Calculated properties

SrCoGe2O6 [R-3]; r²SCAN+U (remark: the magnetic order is undecided); net magnetic moment: 0.30 μB/atom
In4AgCo2Ti4 [P2/m]; DFT-r2SCAN; shear modulus: 56 GPa; Young's modulus: 142 GPa
Ba3SiS5 [I4/mcm]; DFT-PBE; net magnetic moment: 0.00 μB/atom
BiCsSI2 [P21/m]; DFT-HSE06; theoretical band gap: 2.24 eV
N2S5O7 [P1]; DFT-HSE06; theoretical band gap: 3.27 eV
Li3MgCd2P3 [P3m1]; DFT-r2SCAN; formation energy: -0.68 eV/atom
Ta2CuTlS4 [P3m1]; r²SCAN+rVV10; volume: 18.4 Å³/atom
Mg5PbBi2 [R-3m]; PET-OMAD, Reuss's bound at 300 K (on a structure that the potential relaxed and DFT didn't); Reuss bulk modulus at 300 K by a learned potential: 35 GPa